Relaxed structures from a DFT study of CH3C(CH2)CH3 adsorbed on Ni(111)

They can include metastable forms and reference structures, such as a clean host or a free molecule. Learned potentials proposed many of the starting structures, and made any amorphous part.

A slab (C4H8Ni64, net moment 39 μB), relaxed in rev-vdW-DF2 with the first 32 atoms held:
76
Lattice="9.8909 0 0 -4.9455 8.5658 0 0 0 22.5" pbc="T T F"
Ni 0 0 6
Ni 2.473 0 6
Ni 4.946 0 6
Ni 7.418 0 6
Ni -1.236 2.141 6
Ni 1.236 2.141 6
Ni 3.709 2.141 6
Ni 6.182 2.141 6
Ni -2.473 4.283 6
Ni 0 4.283 6
Ni 2.473 4.283 6
Ni 4.946 4.283 6
Ni -3.709 6.424 6
Ni -1.236 6.424 6
Ni 1.236 6.424 6
Ni 3.709 6.424 6
Ni 0 1.428 8.019
Ni 2.473 1.428 8.019
Ni 4.946 1.428 8.019
Ni 7.418 1.428 8.019
Ni -1.236 3.569 8.019
Ni 1.236 3.569 8.019
Ni 3.709 3.569 8.019
Ni 6.182 3.569 8.019
Ni -2.473 5.71 8.019
Ni 0 5.71 8.019
Ni 2.473 5.71 8.019
Ni 4.946 5.71 8.019
Ni -3.709 7.852 8.019
Ni -1.236 7.852 8.019
Ni 1.236 7.852 8.019
Ni 3.709 7.852 8.019
Ni 1.255 0.7 10.049
Ni 3.714 0.705 10.035
Ni 6.172 0.699 10.049
Ni 8.659 0.712 10.027
Ni 2.474 2.848 10.023
Ni 4.954 2.848 10.023
Ni 0.002 2.853 10.027
Ni 7.425 2.854 10.027
Ni 1.239 4.991 10.02
Ni 3.714 4.994 10.027
Ni 6.189 4.992 10.02
Ni -2.458 7.133 10.046
Ni -0.006 7.132 10.047
Ni 2.475 7.137 10.023
Ni 4.952 7.138 10.023
Ni -1.231 5.023 10.066
Ni -1.232 2.135 12.03
Ni 1.237 2.144 12.025
Ni 6.191 2.144 12.026
Ni 3.715 2.174 12.004
Ni 0.011 4.263 12.017
Ni 2.481 4.277 12.021
Ni 4.95 4.277 12.021
Ni 7.42 4.264 12.018
Ni 1.274 6.405 11.997
Ni 3.715 6.419 12.025
Ni 6.155 6.408 11.996
Ni 2.489 8.562 12.027
Ni 4.939 8.564 12.025
Ni 2.462 0.009 12.072
Ni 4.967 0.007 12.073
Ni -1.231 6.391 12.216
C -1.23 7.861 13.716
H -2.148 8.464 13.966
H -0.31 8.455 13.975
C -1.242 6.504 14.228
H -3.419 6.416 14.417
H 0.933 6.385 14.43
H -2.576 4.895 14.822
H 0.066 4.875 14.825
C -2.509 5.992 14.875
C 0.014 5.973 14.881
H -2.507 6.274 15.947
H 0.009 6.251 15.954

A slab (C4H8Ni64, net moment 39 μB), relaxed in rev-vdW-DF2 with the first 32 atoms held:
76
Lattice="9.8909 0 0 -4.9455 8.5658 0 0 0 22.5" pbc="T T F"
Ni 0 0 6
Ni 2.473 0 6
Ni 4.946 0 6
Ni 7.418 0 6
Ni -1.236 2.141 6
Ni 1.236 2.141 6
Ni 3.709 2.141 6
Ni 6.182 2.141 6
Ni -2.473 4.283 6
Ni 0 4.283 6
Ni 2.473 4.283 6
Ni 4.946 4.283 6
Ni -3.709 6.424 6
Ni -1.236 6.424 6
Ni 1.236 6.424 6
Ni 3.709 6.424 6
Ni 0 1.428 8.019
Ni 2.473 1.428 8.019
Ni 4.946 1.428 8.019
Ni 7.418 1.428 8.019
Ni -1.236 3.569 8.019
Ni 1.236 3.569 8.019
Ni 3.709 3.569 8.019
Ni 6.182 3.569 8.019
Ni -2.473 5.71 8.019
Ni 0 5.71 8.019
Ni 2.473 5.71 8.019
Ni 4.946 5.71 8.019
Ni -3.709 7.852 8.019
Ni -1.236 7.852 8.019
Ni 1.236 7.852 8.019
Ni 3.709 7.852 8.019
Ni 1.244 0.709 10.018
Ni 3.725 0.706 10.038
Ni 6.18 0.707 10.036
Ni 8.657 0.707 10.021
Ni 0.007 2.857 10.021
Ni 2.477 2.854 10.026
Ni 4.951 2.851 10.028
Ni 7.426 2.851 10.028
Ni -1.231 5.002 10.036
Ni 3.715 4.993 10.023
Ni 6.188 4.994 10.028
Ni -2.458 7.128 10.038
Ni 0.011 7.132 10.044
Ni 4.948 7.135 10.026
Ni 1.243 5.015 10.054
Ni 2.46 7.124 10.054
Ni 2.449 0.014 12.005
Ni 7.455 0.016 12.004
Ni -1.228 2.137 12.024
Ni 1.244 2.134 12.019
Ni 3.717 2.142 12.023
Ni 6.191 2.146 12.024
Ni 0.004 4.244 12.004
Ni 2.494 4.271 12.013
Ni 4.956 4.277 12.03
Ni 7.419 4.272 12.024
Ni 3.73 6.412 12.013
Ni 6.185 6.417 12.023
Ni -4.935 8.562 12.019
Ni 4.953 0.002 12.072
Ni -1.235 6.417 12.072
Ni 1.261 6.41 12.23
C -0.015 7.147 13.744
H -0.991 6.65 13.993
H -0.072 8.241 13.993
C 1.162 6.466 14.245
H 0.165 4.529 14.437
H 2.343 8.297 14.44
H 1.907 4.509 14.83
H 3.229 6.797 14.832
C 0.987 5.11 14.89
C 2.249 7.295 14.892
H 0.75 5.251 15.964
H 2.009 7.427 15.966

A slab (C4H8Ni64, net moment 39 μB), relaxed in rev-vdW-DF2 with the first 32 atoms held:
76
Lattice="9.8909 0 0 -4.9455 8.5658 0 0 0 22.5" pbc="T T F"
Ni 0 0 6
Ni 2.473 0 6
Ni 4.946 0 6
Ni 7.418 0 6
Ni -1.236 2.141 6
Ni 1.236 2.141 6
Ni 3.709 2.141 6
Ni 6.182 2.141 6
Ni -2.473 4.283 6
Ni 0 4.283 6
Ni 2.473 4.283 6
Ni 4.946 4.283 6
Ni -3.709 6.424 6
Ni -1.236 6.424 6
Ni 1.236 6.424 6
Ni 3.709 6.424 6
Ni 0 1.428 8.019
Ni 2.473 1.428 8.019
Ni 4.946 1.428 8.019
Ni 7.418 1.428 8.019
Ni -1.236 3.569 8.019
Ni 1.236 3.569 8.019
Ni 3.709 3.569 8.019
Ni 6.182 3.569 8.019
Ni -2.473 5.71 8.019
Ni 0 5.71 8.019
Ni 2.473 5.71 8.019
Ni 4.946 5.71 8.019
Ni -3.709 7.852 8.019
Ni -1.236 7.852 8.019
Ni 1.236 7.852 8.019
Ni 3.709 7.852 8.019
Ni 1.244 0.714 10.023
Ni 3.724 0.709 10.046
Ni 6.176 0.708 10.047
Ni 8.658 0.713 10.023
Ni 2.492 2.842 10.049
Ni 4.951 2.846 10.034
Ni 7.409 2.841 10.049
Ni 0.004 2.854 10.027
Ni -1.229 4.996 10.027
Ni 1.238 4.995 10.027
Ni 3.711 4.99 10.023
Ni 6.19 4.99 10.023
Ni -2.465 7.133 10.02
Ni 2.475 7.133 10.02
Ni 4.951 7.136 10.027
Ni 0.005 7.165 10.067
Ni -1.22 2.138 12.026
Ni 1.231 2.14 12.025
Ni -2.463 4.286 12.025
Ni 0.005 4.277 12.03
Ni 2.474 4.286 12.025
Ni 4.951 4.316 12.004
Ni -3.704 6.419 12.021
Ni -1.234 6.406 12.018
Ni 1.248 6.405 12.017
Ni 3.718 6.419 12.021
Ni -2.499 8.549 11.996
Ni 2.511 8.547 11.997
Ni -4.939 8.561 12.025
Ni 6.204 2.149 12.073
Ni 3.699 2.151 12.072
Ni 0.007 8.533 12.216
C 4.954 1.44 13.714
H 4.034 2.041 13.965
H 5.873 2.037 13.971
C 4.947 0.085 14.229
H 2.177 8.54 14.428
H -2.175 8.555 14.422
H -1.327 7.037 14.828
H 1.318 7.027 14.828
C -1.262 8.135 14.879
C 1.26 8.125 14.881
H -1.258 8.419 15.951
H 1.255 8.406 15.953
